compound  symmetry  system  theory  remark  E$_{form}$ (E$_{F}$ at midgap) [eV]
stannite Cu$_{2}$SiTe$_{4}$Zn  -  hydrogen interstitial, at the allowed chemical potentials that minimize its formation energy  r2SCAN+rVV10 with HSE06 band edges  -  1.58
strontium germanate (SrGeO$_{3}$)  P$\bar{1}$  lithium-on-strontium substitution, 2i site at (0.42, 0.84, 0.99), under the growth conditions most favorable for the defect  r2SCAN with HSE06 band edges  further charges may be stable  1.01
neodymium hydroxide sulfate (Nd(SO$_{4}$)(OH))  P2$_{1}$/c  fluorine-on-oxygen substitution, Wyckoff 4e, fractional coordinates (0.24, 0.59, 0.04), defect formation energy minimized over allowed chemical potentials  r2SCAN with HSE06 band edges  -  1.37
ordered Mg$_{0.5}$Zn$_{0.5}$Se  P$\bar{4}$m2  magnesium monovacancy, at the allowed chemical potentials that minimize its formation energy  r2SCAN+rVV10 with HSE06 band edges  further charges may be stable  1.53